Q: What does r²SCAN give for FeGa [R-3m]?
A: The shear elastic modulus is 53 GPa and the E is 140 GPa.

Q: What does r²SCAN give for Cu3Se2 [P-421m]?
A: The shear elastic modulus is 25 GPa and the E is 67 GPa.

Task: estimate the r²SCAN result for potassium orthophosphate [Pnma].
Answer: shear elastic modulus 21 GPa and E 55 GPa

Q: What does r²SCAN give for KTi12Se16 [P-1]?
A: The shear elastic modulus is 42 GPa and the E is 99 GPa.

Task: estimate the r²SCAN result for Ru4Ir5 [R-3m].
Answer: shear elastic modulus 227 GPa and E 564 GPa

Q: What does GGA-PBEsol give for Rh4Zn3As [P4/mmm]?
A: The shear elastic modulus is 79 GPa and the E is 209.6 GPa.

Q: What does r²SCAN+rVV10 give for Zn4MnTe4Se [I-4]?
A: The shear elastic modulus is 22 GPa and the E is 58 GPa.

Q: What does r²SCAN give for LuPdZn [P-62m]?
A: The shear elastic modulus is 26 GPa and the E is 73 GPa.

Task: estimate the r²SCAN result for Sr5B4SeO14 [P4/mnc].
Answer: shear elastic modulus 39 GPa and E 103 GPa

Q: What does r²SCAN+U give for mullite-type YMn2O5?
A: The shear elastic modulus is 90 GPa and the E is 231 GPa.

Q: What does r²SCAN give for ScNi4Au [F-43m]?
A: The shear elastic modulus is 85 GPa and the E is 219 GPa.

Task: estimate the r²SCAN+rVV10 result for K2Ag2SnSe4 [P2/c].
Answer: shear elastic modulus 11 GPa and E 30 GPa

Q: What does r²SCAN give for Th4BS3 [Cmmm]?
A: The shear elastic modulus is 55 GPa and the E is 141 GPa.

Task: estimate the r²SCAN result for Al2CS [R-3m].
Answer: shear elastic modulus 28 GPa and E 69 GPa

Task: estimate the r²SCAN result for Ag4HfTe4 [Pbam].
Answer: shear elastic modulus 16.2 GPa and E 44 GPa

Task: estimate the r²SCAN result for filled skutterudite LaRu4Sb12.
Answer: shear elastic modulus 57 GPa and E 144 GPa

Task: estimate the r²SCAN result for LaNiIO6 [P312].
Answer: shear elastic modulus 52 GPa and E 138 GPa

Q: What does r²SCAN+U give for Al3CrO6 [R3]?
A: The shear elastic modulus is 152 GPa and the E is 379 GPa.

Task: estimate the r²SCAN result for CoIn4 [Im-3m].
Answer: shear elastic modulus 31 GPa and E 79 GPa

Q: What does r²SCAN give for NbFe3Ni12 [P4/mmm]?
A: The shear elastic modulus is 104 GPa and the E is 269 GPa.

Task: estimate the r²SCAN result for ZrSnO4 [Cmmm].
Answer: shear elastic modulus 98 GPa and E 254 GPa

Task: estimate the r²SCAN+U result for BiCo3O8 [P41].
Answer: shear elastic modulus 62 GPa and E 156 GPa

Task: estimate the r²SCAN result for Mg5P8 [C2/m].
Answer: shear elastic modulus 49 GPa and E 117 GPa

Q: What does r²SCAN give for CrB-type scandium monosilicide?
A: The shear elastic modulus is 76 GPa and the E is 184 GPa.

Q: What does r²SCAN give for Ba3Al2N4 [Pnna]?
A: The shear elastic modulus is 35 GPa and the E is 92 GPa.

Task: estimate the r²SCAN result for ZnAlAsS [R3m].
Answer: shear elastic modulus 40 GPa and E 102 GPa

Q: What does r²SCAN give for Pt2Te [P63/mmc]?
A: The shear elastic modulus is 48 GPa and the E is 132 GPa.

Task: estimate the r²SCAN result for Hf4CO [P21/c].
Answer: shear elastic modulus 108 GPa and E 271 GPa

Q: What does r²SCAN+rVV10 give for KNa2Mg2H7 [I4/mmm]?
A: The shear elastic modulus is 29 GPa and the E is 67 GPa.

Q: What does r²SCAN give for Cu4ZrSe4 [P2/m]?
A: The shear elastic modulus is 24 GPa and the E is 65 GPa.

Q: What does r²SCAN give for CsCl-type PdAl?
A: The shear elastic modulus is 60 GPa and the E is 161 GPa.

Task: estimate the r²SCAN result for Ti3MoB4 [Pm].
Answer: shear elastic modulus 204.6 GPa and E 480 GPa